First-principles data

Formula; Case; Theory; Remark; Closest Cl···Hf contact, Cl of the molecule to Hf of the surface [Å]; Height of the precursor Mo atom above the topmost heavy atom of the undisturbed layer [Å]; q_Bader of the adsorbed molecule [e]
a-HfO2 with a surface OH coverage of 6.7 per nm²; "MoCl5 adsorbed on a full inhibitor layer of ethanol (bound by EtOH + OH* → C2H5O* + H2O; 5.9 per nm²), less one molecule per cell,, 1.19 nm² periodic slab model"; r²SCAN+rVV10; "its electronic state is in doubt; one patch of a glass that a learned potential made; the adsorbed precursor has a lower state, perhaps behind a barrier"; 3.84; -0.2; -0.21